We ran PBEsol on tetragonal FeRu₂Hf₃ (P4/mmm, no. 123) and found that its transverse elastic wave velocity in the polycrystal is 2.624 km s⁻¹ and its Debye temperature from elastic constants is 346.2 K.
We ran optPBE-vdW on VSnTaS6 (P3m1) and found that its E_form is -0.84 eV/atom.
We ran PBEsol on trigonal WRe₂V₃P₆ (P3̄1m, no. 162) and found that its volume is 13.3 Å³ per atom.
We ran HSE06 on trigonal Hg₃Cd₅S₈ (P3m1, no. 156) (-1% biaxial strain in the (0001) plane) and found that its calculated band gap E_g is 1.22 eV.
When BaS2O6 (R3) is calculated with optPBE-vdW, the volume is 19.5 Å³ per atom.
We ran r2SCAN on Tl2SeBr6 (I4/m) and found that its electron effective mass m* is 0.48 m_0.
When rhombohedral MoV₂TiO₆ (R3, no. 146) (+2.4% biaxial strain in the (11-20) plane) is calculated with PBEsol, the maximum local spin moment is 1.289 Bohr magnetons and the avg. in-plane stress (+ = tension) is 7.039 GPa.
When tetragonal HgAu₂GeTe₄ (I4̄2m, no. 121) (+0.5% uniaxial strain along [100]) is calculated with PET-MAD-S 1.6 (machine-learned potential), the volume is 31.7 Å³ per atom.